RuRhCo (space group Imm2); DFT-PBE; ΔHf: 0.09 eV/atom
monoclinic SnSi5Ge5C (space group Cm); PET-OMAD-S (machine-learned potential); ΔHf: 0.11 eV/atom
orthorhombic Hf3Co4Ni2Si6 (space group Fmmm); DFT-PBE (remark: doubtful: it includes the strain energy of another functional's geometry); ΔHf: -0.71 eV/atom
hexagonal ordered Ge0.5Si0.5C (space group P-6m2); r²SCAN+rVV10; ΔHf: 0.52 eV/atom
hexagonal La3AgGeS7 (space group P6_3); DFT-PBE; ΔHf: -1.53 eV/atom
trigonal W2Cr (space group P-3m1); DFT-PBE; ΔHf: 0.44 eV/atom
wolframite-type scandium orthotantalate (space group P2/c); DFT-PBEsol; ΔHf: -3.29 eV/atom
monoclinic InSc3AlN5 (space group Cm); MS2; ΔHf: -1.39 eV/atom